DFT (r2SCAN) gives rhombohedral CaGd2Cu2Al7 (R-3m) a density of states at the Fermi energy of 0.34 per eV per atom.
r2SCAN+U gives orthorhombic CuPt3O6 (Cmmm) a density of states at the Fermi energy of 0.16 per eV per atom.
DFT (r2SCAN) gives monoclinic Zr4SnSb7 (Pm) a density of states at the Fermi energy of 0.27 per eV per atom.
DFT (r2SCAN) gives tetragonal MnPd5Sn (P4/mmm) a density of states at the Fermi energy of 0.41 per eV per atom.
DFT (r2SCAN) predicts that tetragonal Ru4InSn6 (I-42m) has a density of states at the Fermi energy of 0.56 per eV per atom.
DFT (r2SCAN) gives orthorhombic Ta6Mo5Mn (Immm) a density of states at the Fermi energy of 0.63 per eV per atom.
DFT (r2SCAN) predicts that monoclinic NbO2 (niobium dioxide) (P2/c) has a density of states at the Fermi energy of 0.18 per eV per atom.
DFT (r2SCAN) gives hexagonal Zr3Ru3Ge2B (P-62m) a density of states at the Fermi energy of 0.35 per eV per atom.
r2SCAN+rVV10 predicts that IrTeSe4 (C2/m) has a density of states at the Fermi energy of 0.36 per eV per atom.
DFT (r2SCAN) gives orthorhombic Nb3Ir5 (Cmmm) a density of states at the Fermi energy of 0.62 per eV per atom.
DFT (r2SCAN) predicts that orthorhombic Ti5NbMn6 (Immm) has a density of states at the Fermi energy of 0.77 per eV per atom.
DFT (r2SCAN) predicts that tetragonal GdCoAl5 (P4/mmm) has a density of states at the Fermi energy of 0.24 per eV per atom.
r2SCAN+rVV10 predicts that rhombohedral Hf2AsSe2 (R-3m) has a density of states at the Fermi energy of 0.28 per eV per atom.
DFT (r2SCAN) predicts that Ti2TaNb2B6 (Cmmm) has a density of states at the Fermi energy of 0.19 per eV per atom.
r2SCAN+rVV10 predicts that monoclinic BaY5Bi6 (C2/m) has a density of states at the Fermi energy of 0.23 per eV per atom.
DFT (r2SCAN) gives tetragonal VW4Cr5 (P4/mmm) a density of states at the Fermi energy of 0.34 per eV per atom.
DFT (r2SCAN) predicts that tetragonal BaPtSn2Ge (I4mm) has a density of states at the Fermi energy of 0.29 per eV per atom.
DFT (r2SCAN) predicts that Mg5Ag6Zn (Immm) has a density of states at the Fermi energy of 0.24 per eV per atom.
DFT (r2SCAN) predicts that monoclinic Sr3Cu4Al2 (C2/m) has a density of states at the Fermi energy of 0.47 per eV per atom.
DFT (r2SCAN) gives rhombohedral Ti3VS6 (R-3) a density of states at the Fermi energy of 0.44 per eV per atom.
DFT (r2SCAN) gives orthorhombic Mg2Ir2B (Immm) a density of states at the Fermi energy of 0.22 per eV per atom.
DFT (r2SCAN) predicts that CuFeS4 (P2/m) has a density of states at the Fermi energy of 0.38 per eV per atom.
DFT (r2SCAN) gives Ba2Pd3PtSn4 (P-4m2) a density of states at the Fermi energy of 0.52 per eV per atom.
DFT (r2SCAN) predicts that tetragonal MgNb2Rh3 (P4/mmm) has a density of states at the Fermi energy of 0.81 per eV per atom.